Computed values

compound  symmetry  method  remark  energy of antiparallel relative to parallel spins in the random phase approximation [meV per magnetic atom]
MnNbOF5·4H2O  P21  the RPA on the spins' coupling (on r2SCAN+U's orbitals)  too small to rank the orders  0.0